{"compound": "InGaZnO4 (amorphous, low density, 5.53 g/cm³)", "system": "O atom (bonded to 1 In and 2 Ga at 1.80 to 2.17 Å), quenched sample no. 3, free of defects", "method": "r2SCAN with semicore states", "remark": "such values missed their lab check; a learned potential made the glass", "NQCC C_Q for ¹⁷O [MHz]": 4.37}